[ωB97X-D3(BJ)] gaseous Pt(OH)2⁻, doublet, anion of: dihydroxoplatinum: Hirshfeld charge on the Pt atom = -0.21 e, Hirshfeld charge on each hydroxo ligand = -0.40 e, Hirshfeld spin population on the Pt atom = 0.75, Hirshfeld spin population on each hydroxo ligand = 0.12
[ωB97X-D3(BJ)] gaseous PtBr2(CO)2⁻, doublet, anion of: dibromodicarbonylplatinum: Hirshfeld charge on the Pt atom = 0.13 e, Hirshfeld charge on each Br atom = -0.46 e, Hirshfeld charge on each carbonyl ligand = -0.10 e, Hirshfeld spin population on the Pt atom = 0.47, Hirshfeld spin population on each Br atom = 0.15, Hirshfeld spin population on each carbonyl ligand = 0.12
[ωB97X-D3(BJ)] gaseous Pt(PF3)⁻, doublet, anion of: (trifluorophosphine)platinum: Hirshfeld charge on the Pt atom = -0.65 e, Hirshfeld charge on the trifluorophosphine ligand = -0.35 e, Hirshfeld spin population on the Pt atom = 0.90, Hirshfeld spin population on the trifluorophosphine ligand = 0.10
[ωB97X-D3(BJ)] gaseous PtCl(CO)2⁻, singlet, anion of: dicarbonylchloroplatinum: Hirshfeld charge on the Pt atom = 0.04 e, Hirshfeld charge on the Cl atom = -0.56 e, Hirshfeld charge on each carbonyl ligand = -0.24 e
[ωB97X-D3(BJ)] gaseous Pt(CO), name: carbonylplatinum: Hirshfeld charge on the Pt atom = 0.06 e, Hirshfeld charge on the carbonyl ligand = -0.06 e
[ωB97X-D3(BJ)] gaseous PtO⁺, quartet, cation of: platinum monoxide: Hirshfeld charge on the Pt atom = 0.96 e, Hirshfeld charge on the O atom = 0.04 e, Hirshfeld spin population on the Pt atom = 1.67, Hirshfeld spin population on the O atom = 1.33
[ωB97X-D3(BJ)] gaseous Pt(CO)3(NH3)⁺, doublet, cation of: amminetricarbonylplatinum: Hirshfeld charge on the Pt atom = 0.33 e, Hirshfeld charge on each carbonyl ligand = 0.11 e, Hirshfeld charge on the ammine ligand = 0.33 e, Hirshfeld spin population on the Pt atom = 0.51, lowest Hirshfeld spin population on one carbonyl ligand = 0.13, highest Hirshfeld spin population on one carbonyl ligand = 0.14
[ωB97X-D3(BJ)] gaseous PtO(OH)2⁻, doublet, anion of: dihydroxooxoplatinum: Hirshfeld charge on the Pt atom = 0.20 e, Hirshfeld charge on the lone O on the central Pt = -0.47 e, least positive Hirshfeld charge on one hydroxo ligand = -0.37 e, most positive Hirshfeld charge on one hydroxo ligand = -0.36 e, Hirshfeld spin population on the Pt atom = 0.45, Hirshfeld spin population on the lone O on the central Pt = 0.50
[ωB97X-D3(BJ)] gaseous Pt(MeCp)Me2⁻, singlet, anion of: dimethyl(methylcyclopentadienyl)platinum: Hirshfeld charge on the Pt atom = 0.24 e, Hirshfeld charge on the methylcyclopentadienyl ligand = -0.63 e, Hirshfeld charge on each methyl ligand = -0.30 e
[ωB97X-D3(BJ)] gaseous PtCl3⁺, singlet, cation of: platinum trichloride: Hirshfeld charge on the Pt atom = 0.60 e, Hirshfeld charge on each Cl atom = 0.14 e
[ωB97X-D3(BJ)] gaseous PtBr(CO), name: bromo(carbonyl)platinum: Hirshfeld charge on the Pt atom = 0.31 e, Hirshfeld charge on the Br atom = -0.32 e, Hirshfeld charge on the carbonyl ligand = 0.01 e, Hirshfeld spin population on the Pt atom = 0.93, Hirshfeld spin population on the Br atom = 0.03, Hirshfeld spin population on the carbonyl ligand = 0.04
[ωB97X-D3(BJ)] gaseous PtS2, name: platinum disulfide: Hirshfeld charge on the Pt atom = 0.14 e, Hirshfeld charge on each S atom = -0.07 e
[ωB97X-D3(BJ)] gaseous PtBr3, name: platinum tribromide: Hirshfeld charge on the Pt atom = 0.35 e, least positive Hirshfeld charge on one Br atom = -0.12 e, most positive Hirshfeld charge on one Br atom = -0.10 e, Hirshfeld spin population on the Pt atom = 0.55, lowest Hirshfeld spin population on one Br atom = -0.02, highest Hirshfeld spin population on one Br atom = 0.23
[ωB97X-D3(BJ)] gaseous PtOF2⁺, doublet, cation of: difluorooxoplatinum: Hirshfeld charge on the Pt atom = 1.09 e, Hirshfeld charge on the O atom = 0.06 e, Hirshfeld charge on each F atom = -0.07 e, Hirshfeld spin population on the Pt atom = 0.35, Hirshfeld spin population on the O atom = 0.67, Hirshfeld spin population on each F atom = -0.01
[ωB97X-D3(BJ)] gaseous Pt(MeCp)Me⁻, doublet, rearranged, anion of: methyl(methylcyclopentadienyl)platinum: Hirshfeld charge on the Pt atom = 0.03 e, Hirshfeld spin population on the Pt atom = 0.69
[ωB97X-D3(BJ)] gaseous PtMe⁺, singlet, cation of: methylplatinum (remark: lacks the spin-orbit correction): Hirshfeld charge on the Pt atom = 0.84 e, Hirshfeld charge on the methyl ligand = 0.16 e
[ωB97X-D3(BJ)] gaseous PtMe, name: methylplatinum: Hirshfeld charge on the Pt atom = 0.13 e, Hirshfeld charge on the methyl ligand = -0.13 e, Hirshfeld spin population on the Pt atom = 0.94, Hirshfeld spin population on the methyl ligand = 0.06
[ωB97X-D3(BJ)] gaseous Pt(CO)2(SMe2), name: dicarbonyl(dimethyl sulfide)platinum: Hirshfeld charge on the Pt atom = 0.02 e, Hirshfeld charge on each carbonyl ligand = -0.10 e, Hirshfeld charge on the dimethyl sulfide ligand = 0.18 e
[ωB97X-D3(BJ)] gaseous PtH2⁻, doublet, anion of: platinum dihydride: Hirshfeld charge on the Pt atom = -0.57 e, Hirshfeld charge on each H atom = -0.22 e, Hirshfeld spin population on the Pt atom = 0.78, Hirshfeld spin population on each H atom = 0.11
[ωB97X-D3(BJ)] gaseous PtI⁻, singlet, anion of: platinum monoiodide: Hirshfeld charge on the Pt atom = -0.51 e, Hirshfeld charge on the I atom = -0.49 e
[ωB97X-D3(BJ)] gaseous Pt(MeCp)Me3, name: trimethyl(methylcyclopentadienyl)platinum: Hirshfeld charge on the Pt atom = 0.49 e, Hirshfeld charge on the methylcyclopentadienyl ligand = -0.09 e, Hirshfeld charge on each methyl ligand = -0.13 e
[ωB97X-D3(BJ)] gaseous Pt(OAc)⁻, singlet, rearranged, anion of: (acetato)platinum: Hirshfeld charge on the Pt atom = -0.38 e
[ωB97X-D3(BJ)] gaseous PtMe3⁺, singlet, cation of: trimethylplatinum: Hirshfeld charge on the Pt atom = 0.65 e, Hirshfeld charge on each methyl ligand = 0.12 e